{"formula": "K2NaVOF5", "sg": "I4mm", "xc": "Boltzmann equation in r2SCAN+U", "r2SCAN+U BTE mode-averaged phonon linewidth normalized by frequency at room temperature [%]": 19.77}
{"formula": "LiMnAsO4", "sg": "Pnma", "xc": "Boltzmann equation in r2SCAN+U", "r2SCAN+U BTE mode-averaged phonon linewidth normalized by frequency at room temperature [%]": 9.16}
{"formula": "CoCdMg₃₀O₃₂", "sg": "#123", "xc": "Boltzmann equation in r2SCAN+U", "r2SCAN+U BTE mode-averaged phonon linewidth normalized by frequency at room temperature [%]": 0.90}
{"formula": "NiCu₂SiO₅", "sg": "#15", "case": "temperature: 300, grain: 20", "xc": "Boltzmann equation in r2SCAN+U", "r2SCAN+U BTE mode-averaged phonon linewidth normalized by frequency at room temperature [%]": 3.26, "coherence fraction κC/κL at room temperature (r2SCAN+U, BTE) [%]": 16.17}
{"formula": "Cr₂MnO₈", "sg": "#58", "case": "temperature: 300", "xc": "Boltzmann equation in r2SCAN+U", "r2SCAN+U BTE mode-averaged phonon linewidth normalized by frequency at room temperature [%]": 1.70, "coherence fraction κC/κL at room temperature (r2SCAN+U, BTE) [%]": 5.00}
{"formula": "NiCu₂TeO₆", "sg": "#73", "case": "temperature: 300", "xc": "Boltzmann equation in r2SCAN+U", "r2SCAN+U BTE mode-averaged phonon linewidth normalized by frequency at room temperature [%]": 6.04, "coherence fraction κC/κL at room temperature (r2SCAN+U, BTE) [%]": 39.94}
{"formula": "Li4AlCr3O8", "sg": "P2/m", "xc": "Boltzmann equation in r2SCAN+U", "r2SCAN+U BTE mode-averaged phonon linewidth normalized by frequency at room temperature [%]": 1.90}
{"formula": "VMnO₄", "sg": "#62", "case": "temperature: 300", "xc": "Boltzmann equation in r2SCAN+U", "r2SCAN+U BTE mode-averaged phonon linewidth normalized by frequency at room temperature [%]": 2.21, "coherence fraction κC/κL at room temperature (r2SCAN+U, BTE) [%]": 8.82}
{"formula": "spinel manganese gallate", "case": "temperature: 300", "xc": "Boltzmann equation in r2SCAN+U", "r2SCAN+U BTE mode-averaged phonon linewidth normalized by frequency at room temperature [%]": 1.80, "coherence fraction κC/κL at room temperature (r2SCAN+U, BTE) [%]": 4.00}
{"formula": "NiMgP₂O₇", "sg": "#5", "xc": "Boltzmann equation in r2SCAN+U", "r2SCAN+U BTE mode-averaged phonon linewidth normalized by frequency at room temperature [%]": 10.37}
{"formula": "ZrGd₂O₅", "sg": "#14", "case": "temperature: 300", "xc": "Boltzmann equation in r2SCAN+U", "r2SCAN+U BTE mode-averaged phonon linewidth normalized by frequency at room temperature [%]": 5.96, "coherence fraction κC/κL at room temperature (r2SCAN+U, BTE) [%]": 35.93}
{"formula": "V₂TiO₄", "sg": "#65", "case": "temperature: 300", "xc": "Boltzmann equation in r2SCAN+U", "r2SCAN+U BTE mode-averaged phonon linewidth normalized by frequency at room temperature [%]": 4.02, "coherence fraction κC/κL at room temperature (r2SCAN+U, BTE) [%]": 2.69}
{"formula": "yttrium francisite (YCu₃O₈Se₂Cl)", "xc": "Boltzmann equation in r2SCAN+U", "r2SCAN+U BTE mode-averaged phonon linewidth normalized by frequency at room temperature [%]": 9.46}
{"formula": "VMnCuO₄", "sg": "#63", "xc": "Boltzmann equation in r2SCAN+U", "r2SCAN+U BTE mode-averaged phonon linewidth normalized by frequency at room temperature [%]": 13.7}
{"formula": "CuCrTeO6", "sg": "Pnn2", "case": "temperature: 300", "xc": "Boltzmann equation in r2SCAN+U", "r2SCAN+U BTE mode-averaged phonon linewidth normalized by frequency at room temperature [%]": 0.95, "coherence fraction κC/κL at room temperature (r2SCAN+U, BTE) [%]": 1.76}
{"formula": "chromium vanadate-III", "case": "temperature: 300", "xc": "Boltzmann equation in r2SCAN+U", "r2SCAN+U BTE mode-averaged phonon linewidth normalized by frequency at room temperature [%]": 0.65, "coherence fraction κC/κL at room temperature (r2SCAN+U, BTE) [%]": 0.81}
{"formula": "ilmenite-type MnNiO₃", "case": "temperature: 300", "xc": "Boltzmann equation in r2SCAN+U", "r2SCAN+U BTE mode-averaged phonon linewidth normalized by frequency at room temperature [%]": 0.79, "coherence fraction κC/κL at room temperature (r2SCAN+U, BTE) [%]": 0.97}
{"formula": "MoLaO₃", "sg": "#62", "case": "temperature: 300", "xc": "Boltzmann equation in r2SCAN+U", "r2SCAN+U BTE mode-averaged phonon linewidth normalized by frequency at room temperature [%]": 2.19, "coherence fraction κC/κL at room temperature (r2SCAN+U, BTE) [%]": 7.11}
{"formula": "Mn₃Mg₈O₁₁", "sg": "#166", "xc": "Boltzmann equation in r2SCAN+U", "r2SCAN+U BTE mode-averaged phonon linewidth normalized by frequency at room temperature [%]": 1.53}
{"formula": "V₃ZnO₈", "sg": "#45", "xc": "Boltzmann equation in r2SCAN+U", "r2SCAN+U BTE mode-averaged phonon linewidth normalized by frequency at room temperature [%]": 2.80}
{"formula": "MgFeGe2O6", "sg": "C2/c", "case": "temperature: 300", "xc": "Boltzmann equation in r2SCAN+U", "r2SCAN+U BTE mode-averaged phonon linewidth normalized by frequency at room temperature [%]": 1.32, "coherence fraction κC/κL at room temperature (r2SCAN+U, BTE) [%]": 4.50}
{"formula": "LiV4O10", "sg": "Pm", "case": "temperature: 300, grain: 50", "xc": "Boltzmann equation in r2SCAN+U", "r2SCAN+U BTE mode-averaged phonon linewidth normalized by frequency at room temperature [%]": 18.79}
{"formula": "MoTaCa₂O₆", "sg": "#14", "case": "temperature: 300, grain: 50", "xc": "Boltzmann equation in r2SCAN+U", "r2SCAN+U BTE mode-averaged phonon linewidth normalized by frequency at room temperature [%]": 1.84, "coherence fraction κC/κL at room temperature (r2SCAN+U, BTE) [%]": 7.95}
{"formula": "MnNiCuO₄", "sg": "#95", "case": "temperature: 300, grain: 20", "xc": "Boltzmann equation in r2SCAN+U", "r2SCAN+U BTE mode-averaged phonon linewidth normalized by frequency at room temperature [%]": 1.50, "coherence fraction κC/κL at room temperature (r2SCAN+U, BTE) [%]": 9.43}
{"formula": "MnMg₁₄CaO₁₆", "sg": "#123", "xc": "Boltzmann equation in r2SCAN+U", "r2SCAN+U BTE mode-averaged phonon linewidth normalized by frequency at room temperature [%]": 1.13}
{"formula": "Co₂K₆O₇", "sg": "#14", "xc": "Boltzmann equation in r2SCAN+U", "r2SCAN+U BTE mode-averaged phonon linewidth normalized by frequency at room temperature [%]": 9.45}
{"formula": "maricite-type VMnAgO₄", "xc": "Boltzmann equation in r2SCAN+U", "r2SCAN+U BTE mode-averaged phonon linewidth normalized by frequency at room temperature [%]": 12.44}